Task: estimate the vdW-DF2 result for NaF₃ (R3̄m, rhombohedral).
Answer: mean electron mass 1.83 m_e

Q: What does DFT-PBEsol give for Mo₄W₄Nb₃ (C2/m, monoclinic) (remark: without LO-TO splitting)?
A: The top optical phonon is 257 cm-1.

Q: What does DFT-PBEsol give for Sn₂CdZnSb₄ (I4̄, tetragonal)?
A: The volume is 32.6 Å³/atom.

Task: estimate the N12 result for GaAlCa₂O₅ (P1, triclinic) (remark: doubtful).
Answer: hole mass (harmonic mean over directions) 1.377 m_e

Q: What does DFT-r2SCAN give for MnCuTlSe₂ (I4̄m2, tetragonal) (remark: not the ground state)?
A: The largest spin moment on one atom is 4.330 μB.

Q: What does PET-OMat-S (machine-learned potential) give for ordered RbCl₀.₈I₀.₂ (110) (I4/mmm, tetragonal) (10.1 Å film)?
A: The surface energy is 0.07 J/m2.

Task: estimate the DFT-r2SCAN result for a neutral Ni-on-Sb antisite defect (Ni_Sb) (4-fold site) in Ni₄MgCa₂Sb₃ (P4̄m2, tetragonal) (30-atom cell).
Answer: mean outward shift of the defect site's first shell of neighbours -0.162 Å and largest shift of a host atom 0.173 Å

Task: estimate the SevenNet-0+D3(BJ) (machine-learned potential) result for SnTiGe₂O₈ (Immm, orthorhombic).
Answer: volume 10.5 Å³/atom

Task: estimate the r2SCAN+D3(BJ)-ATM result for a neutral vacancy on the Y sublattice (V_Y) (site 3 of 4) in GaScY₆N₈ (P2/m, monoclinic) (32-atom cell, from the pure elements).
Answer: defect formation energy 9.52 eV

Task: estimate the mBEEF result for MoCuO₄-III (remark: not the ground state).
Answer: largest spin moment on one atom 0.687 μB

Q: What does SG4 give for S substituting for N (site 3 of 6) in In7N6As (P1) (1 in 12)?
A: The density of states within about 0.4 eV of the Fermi level is 0.095 states/eV per atom.

Q: What does DFT-PBEsol give for Hg at the Ag position (Hg_Ag) in chalcopyrite AlAgS₂ (1 in 8)?
A: The substitution energy is 1.26 eV.